- hydroxylated α-cristobalite SiO2(101) (single silanols, 4.9 OH/nm²), reaction O-H* + SiH2(NHtBu)2 → O-SiH(NHtBu)2* + H2 (first ligand exchange), simulation cell of area 1.63 nm²: r²SCAN+rVV10 highest occupied level of the slab (before the step, relative to vacuum) -8.31 eV, lowest unoccupied level of the slab (before the step, relative to vacuum) -1.60 eV, change in the cell's outward dipole (at the transition state, from the surface before the step) 0.30 e Å
- gaseous NiOI⁺, rearranged, cation of: iodooxonickel: ωB97M-V//ωB97X-D3(BJ) (remark: spin-contaminated; lacks the spin-orbit correction) ground-state spin multiplicity 1
- isolated neutral Se–Cd diatomic system, ΔE = E_pair − ΣE_atom, lowest electronic state identified: scalar-relativistic PBE0 (remark: not checked against measurements) interaction energy (0.7 Å apart) 789.9 eV, interaction energy (0.8 Å apart) 486.4 eV, interaction energy (0.9 Å apart) 297.5 eV, interaction energy (1 Å apart) 182.0 eV, interaction energy (1.1 Å apart) 113.0 eV, interaction energy (1.2 Å apart) 71.40 eV
- HCl on the (111) face of fluorinated bixbyite In2O3 with 10.1 F/nm², molecular adsorption, coverage 0.56 nm⁻²: rev-vdW-DF2//r²SCAN+rVV10 (remark: not checked against measurements; one of several forms of this termination; at best metastable, as a reacted form is lower in r2SCAN+rVV10) adsorption energy (negative if bound) -0.37 eV
- polar orthorhombic (Pca21) ZrO2 with Ga on 3.12% of the cation sites and F on 1.56% of the anion sites, stress-free, one quasi-random Zr31GaO63F cell: r²SCAN+rVV10 mean Born effective charge of Ga 3.58 e, mean Born effective charge of Zr 5.36 e, mean Born effective charge of O -2.67 e, mean Born effective charge of F -1.59 e
- isolated neutral Ti–Zn diatomic system, head-on impact, CM-frame energies, lowest electronic state obtained: scalar-relativistic LDA (remark: not checked against measurements) distance of closest approach (at 1000 eV) 0.520 Å, distance of closest approach (at 3000 eV) 0.3586 Å
- diamond-cubic Ge, H_{i}, -1 charge state, 1 × 10²⁰ defects per cm³, excluding phonon scattering by free carriers: HSE06 (partly with r²SCAN force constants) + T-matrix and Boltzmann transport (remark: the same calculation in r2SCAN missed its lab check on dopants that give free carriers; from a small supercell, whose images affect the defect strongly) reduction of the lattice thermal conductivity at 300 K 28 %, added thermal resistivity at 300 K 5.9 m K/kW
- a-InGaZnO (In:Ga:Zn = 1:1:4), O atom (neighbours Ga at 1.92 Å (which has 4 O), Ga at 1.98 Å (4 O), Zn at 2.06 Å (4 O), Zn at 2.09 Å (4 O); 1.46 Å from the defect) at an O vacancy (charge +2; the missing O was bonded to 1 In, 1 Ga and 2 Zn; nearest metals Zn at 1.7 Å, Zn at 2.1 Å, Ga at 2.3 Å, In at 2.7 Å and Zn at 3.1 Å): r2SCAN meta-GGA (remark: not checked against measurements; a learned potential made the glass; without the cell's charged background, about 0.2 eV higher per unit of positive charge; with the core hole its sign may differ) initial-state O 1s binding-energy shift (relative to its element's mean in the defect-free film) 1.26 eV, initial-state O 1s binding-energy shift (relative to the same atom without the defect) 1.30 eV
- glassy InGaZnO4, O atom (bonded to 2 In and 2 Ga; 3.44 Å from the defect) at an O vacancy holding one H (charge -1; as H on metal; the missing O was bonded to 3 In and 1 Zn; nearest metals Zn at 1.7 Å, In at 2.0 Å, In at 2.3 Å, In at 2.3 Å and Zn at 3.0 Å): r2SCAN meta-GGA (remark: not checked against measurements; a learned potential made the glass; it may ionize in a larger cell; metals trap two of the electrons, and in HSE06 such forms are almost never as stable as charge +1; without the cell's charged background, about 0.2 eV higher per unit of positive charge; with the core hole its sign may differ) initial-state O 1s binding-energy shift (relative to its element's mean in the defect-free film) -0.56 eV, initial-state O 1s binding-energy shift (relative to the same atom without the defect) -0.20 eV
- otherwise adsorbate-free Si(001)-(2×1), reaction Si2H5* → SiH2* + SiH3* (decomposition of an adsorbed fragment; the group's SiH3 moves to a surface Si atom that is three or more bonds from its site, and its Si atom bonds to a surface Si atom that is bonded to its site) at neighbouring atoms of two dimers in one row (Si-Si2H5 and Si-H), surface supercell of 2.36 nm²: transition-state theory on r²SCAN+rVV10 (remark: this method missed its lab check on barriers; a bare dimer is flat rather than buckled in some state; a spin crossing wasn't calculated; an unconfirmed saddle) log10 of the rate constant of crossing the barrier in s⁻¹ (400 °C) 7.4, log10 of the rate constant of crossing the barrier in s⁻¹ (600 °C) 8.7, log10 of the rate constant of crossing the barrier in s⁻¹ (800 °C) 9.4, log10 of the rate constant of crossing the barrier in s⁻¹ (1000 °C) 10.0
- Al/P-substituted TiO2 with the α-PbO2 crystal structure (1 Ti-site Al and 1 Ti-site P per 8 f.u.), lowest-energy configuration found, zero stress: DFT-LDA (remark: the same calculation in r2SCAN+rVV10 missed its lab check; these methods wrongly put other TiO2 phases below rutile; the α-PbO2-type cell's phonons weren't tested) energy relative to the rutile phase -73.1 meV per formula unit
- the reaction Al(Me-amd)(CH3)2* → Al(Me-amd)(CH3)* + CH3* on Al/Co-terminated CoAl(110), Me-amd: N,N'-dimethylacetamidinate: RPBE//rev-vdW-DF2 energy of the transition state relative to the gas-phase reactant 0.25 eV
- O vacancy binding two H atoms in amorphous In-Zn-O (In:Zn = 5:1), mean across sites: HSE06 hybrid DFT (remark: a learned potential made the glass; not checked against measurements; a larger cell would probably lower r2SCAN's barrier at some sites) lowest single-hop barrier (charge 0, from two H on metals to one H on metal and a hydroxyl) 1.08 eV
- the reaction cyclo[CH2CHCHCH2CHCHCHCH]* → cyclo[CH2CHCHCHCHCHCHCH]* + H* on Cu(111): optB88-vdW//rev-vdW-DF2 (remark: not checked against measurements) reaction energy (each species adsorbed separately) -0.12 eV
- the gas-phase dissociation RuH2(CO)2⁺ (rearranged) → RuH(CO)2⁺ + H: ωB97M-V//ωB97X-D3(BJ) (remark: not checked against measurements) dissociation energy at 0 K 2.29 eV
- amorphous Si3N4 with 4.3 F and 4.3 NH per nm², reaction N-H* + SiMe3(NMe2) → N-SiMe3* + HNMe2 (SiMe3(NMe2) = (dimethylamino)trimethylsilane), 1.16 nm² cell, gas at 10 Pa: transition-state theory on rev-vdW-DF2//r²SCAN+rVV10 (remark: this method missed its lab check on sticking probabilities; its edge-sharing tetrahedra may be unusually reactive; one patch of a glass that a learned potential made; the slab has a lower form) Arrhenius activation energy of the reaction from the adsorbed state (250 °C) 1.14 eV, log10 of the rate constant of the reaction from the adsorbed state in s⁻¹ (250 °C) 0.7, log10 of the reverse rate constant in s⁻¹ (250 °C) -1.9, log10 of the reaction probability per collision (250 °C) -11.7
- amorphous hydrogenated silicon carbonitride (a-SiCN:H) containing 39 at.% hydrogen (Si36N22C28H54 model), reaction Si-H + NH3 → Si-NH2 + H2 of one molecule with one Si-H bond, at one 1.49 Å bond picked as typical, with the attacked Si bonded to 2 H and 2 C, and the leaving H to 1 Si, in the product: r²SCAN+rVV10 (remark: the glass is a bond-switching model) distance from the attacked Si to the molecule's N 1.73 Å
- the gas-phase reaction GaMe2(Me-amd) → GaMe2 + Me-amd, Me-amd: N,N'-dimethylacetamidinato: CCSD(T)//PBE0-D3(BJ) (remark: not checked against measurements; the program warned about an electronic state) bond dissociation enthalpy at 298 K 432.3 kJ/mol
- ML GaS atop polar ML CuInP2S6, √3×√3/1×1 supercell, twist angle 30°, polar layer strained to match, its polarization pointing toward GaS, which is on its Cu side: optB86b-vdW (remark: not checked against measurements) calculated band gap 1.53 eV
- the gas-phase ion-pair formation e⁻ + AsH2(NHtBu) → AsH(NHtBu)⁺ + H⁻ + e⁻: PBE0-D3(BJ)//ωB97X-D3(BJ) (remark: not checked against measurements) thermochemical threshold energy at 0 K 8.91 eV
- gas-phase bond fission of BBr2(SH) yielding BBr(SH) + Br: B2GP-PLYP-D3(BJ)//ωB97X-D3(BJ) (remark: not checked against measurements) bond dissociation energy at 0 K 4.18 eV
- Ru(0001) with 1 ML of H in fcc sites, surface Ru atom (bonded to 2 H and 9 Ru, and to Sn of the adsorbate; 0.1 Å above the adsorbate-free surface's top heavy atom) beside reacted Sn(NMe2)4 (split into C6H18N3Sn (on Ru) and C2H7N (with H from the slab, with no bond to the surface)), surface coverage 0.99 nm⁻²: RPBE ΔSCF on r²SCAN+rVV10 geometries (remark: its lab check passed, but had no case like this; other products may be lower) core-level Ru 3d5/2 binding energy (from the Fermi level, calibrated to one measured line) 279.80 eV, core-level Ru 3d5/2 binding-energy shift (relative to the substrate's own line) -0.20 eV
- amorphous gallium-zinc oxide (2:1 Ga:Zn), Zn atom (bonded to 4 O; 3.70 Å from the defect) at interstitial H (charge -1; as H on metal; nearest metals Ga at 1.6 Å, Ga at 2.1 Å, Ga at 2.9 Å, Zn at 3.1 Å and Zn at 3.2 Å): r2SCAN meta-GGA (remark: such values missed their lab check; a learned potential made the glass; usually not the lowest form at this charge; includes a lasting rearrangement of the glass) quadrupole coupling C_Q of ⁶⁷Zn -23.9 MHz, field-gradient asymmetry η 0.24
- 4H-SiC, Cr_{Si}, 4H polytype, charge -1, spin 3/2, on the quasi-cubic site of Si, about Cs symmetry, nucleus: Si with 4 C at 1.86 to 1.90 Å, 3.05 Å from the atom with the most spin, mean of 2 alike: HSE06 hybrid DFT (remark: the isotropic part lacks core polarization) isotropic ²⁹Si hyperfine coupling a -9.23 MHz, axial ²⁹Si hyperfine coupling b (A∥ = a + 2b) -0.86 MHz
- amorphous In-Ga-Zn oxide (In:Ga:Zn = 1:3:2), In atom (neighbours O at 2.10, 2.10, 2.10, 2.15 and 2.27 Å; nearest metal Ga at 2.98 Å; 4.73 Å from the defect) at an O vacancy (charge +1; the missing O was bonded to 1 In and 2 Ga; nearest metals In at 2.1 Å, Ga at 2.1 Å, Ga at 2.8 Å, Ga at 3.2 Å and Ga at 3.3 Å): LAK on r²SCAN geometries (remark: a learned potential made the glass; it may ionize in a larger cell; this form is never the stable one in HSE06) net s spin on the atom (in its PAW sphere) 0.009 electrons, net p spin on the atom (in its PAW sphere) 0.003 electrons, net d spin on the atom (in its PAW sphere) 0.000 electrons
- supported Rh_3 cluster on bare α-Al2O3(0001), unreacted adsorbed state: DFT (PBEsol) (remark: the same calculation in r2SCAN+rVV10 missed its lab check; the flat form isn't level) energy of the heaped or upright form less the flat-lying form 0.04 eV
- isolated neutral N–Pd diatomic system, lowest state identified, spin-unrestricted SCF: scalar-relativistic CCSD(T) (remark: unlike r2SCAN's) net number of unpaired spins (1.1 Å apart) 1, net number of unpaired spins (1.2 Å apart) 1
- electron-attachment-induced cleavage of vapor-phase MoO2H2 into neutral Mo(O)H2 and the atomic oxygen anion: ωB97M-V//ωB97X-D3(BJ) (remark: not checked against measurements; unsure, as CCSD(T) disagrees) thermochemical threshold energy at 0 K 4.81 eV
- W(110) with adsorbed AlH2(N(CH3)2): RPBE//rev-vdW-DF2 (remark: the same calculation in rev-vdW-DF2 missed its lab check on binding energies) harmonic free energy of adsorption at 10 Pa (200 °C) -0.84 eV, harmonic free energy of adsorption at 10 Pa (300 °C) -0.55 eV, harmonic free energy of adsorption at 10 Pa (400 °C) -0.27 eV
- CO adsorbed on Mo(110)-(2×1)-O with 0.5 ML O in threefold hollows, molecular adsorption, coverage 0.89 nm⁻²: r²SCAN+rVV10 shortest bond from adsorbate C to surface Mo 2.01 Å, largest change in C-O bond length on adsorption 0.032 Å
- gaseous MoCl(OEt), name: chloro(ethoxo)molybdenum: ωB97M-V//ωB97X-D3(BJ) (remark: not checked against measurements) vertical ionization energy 7.78 eV, adiabatic ionization energy 7.34 eV, vertical electron affinity 0.91 eV, adiabatic electron affinity 1.41 eV, anion vertical detachment energy 1.97 eV
- Cu3Au [Pm-3m], slip by 1/6[11-2] on (111), between atomic planes 2.12 Å apart, under 2% tensile biaxial strain in the plane: RPBE on r²SCAN geometries (remark: not checked against measurements) unstable stacking fault energy (relaxed only along the normal) 175 mJ/m², fault energy after the whole slip (relaxed only along the normal) 139 mJ/m²